Calculated properties

Cu15Al4 in P4/mmm by PBE => V/N 12.8 Å³/atom